{"formula": "Mg2CoZn", "sg": "Imm2, No. 44", "xc": "r2SCAN meta-GGA", "mean Bader basin volume (Mg) [Å³]": 6.3, "mean Bader basin volume (Co) [Å³]": 26.5, "mean Bader basin volume (Zn) [Å³]": 24.9}
{"formula": "UIrGa", "sg": "P-62m, No. 189", "xc": "r2SCAN meta-GGA", "nearest neighbours (Ir–Ga) [Å]": 2.61, "nearest neighbours (U–Ir) [Å]": 2.90}